Compound & System & Theory & Longitudinal acoustic velocity along c (open circuit) [km/s] \\
\hline
wurtzite AlN with Be on 4.17% of the cation sites and Zr on 4.17% of the cation sites & stress-free, one quasi-random Al44Be2Zr2N48 cell & DFT-LDA & 10.39 \\